First-principles data

According to DFT (LDA), trigonal Co₃Pd₂ (P3m1) has a D(E) averaged from about 0.4 eV below to about 0.4 eV above E_F of 1.125 states/eV per atom, a spin polarization ratio near the Fermi energy of -56.49 % and a maximum site-projected spin moment of 1.875 Bohr magnetons.
According to MACE-MPA-0 (machine-learned potential), orthorhombic FeAl₆ (Cmcm) has an atomic volume of 14.8 A^3/atom.
According to HISS, a (100) slab of orthorhombic ordered Mg₀.₅Zn₀.₅Te (Pna2₁) (11.4 Å thick film) has a theoretical band gap of 3.29 eV.
At the BLYP level, trigonal GaPbIO₆ (P312) shows an average electron effective mass of 0.45 mₑ.
At the HISS level, a (100) slab of tetragonal LaIrRhAs₂ (P4/nmm) (6.5 Å thick film) shows a work function φ of 3.98 eV.
At the WC level, CsRbNa2Cu2P2 (Pm) (remark: doubtful) shows a hole effective mass (harmonic mean over directions) of 1.767 mₑ.
At the DFT-HSE06 level, a neutral carbon interstitial (Cᵢ) in tetragonal BaMg₂PtAu (I4mm) (periodic cell with 25 atoms) shows a D(E) averaged from about 0.4 eV below to about 0.4 eV above E_F of 0.336 states/eV per atom.
At the DFT-PBEsol level, the (010) surface of AgBi2S3F (P21/m) (5.9 Å film) shows a surface energy of 0.43 J m⁻².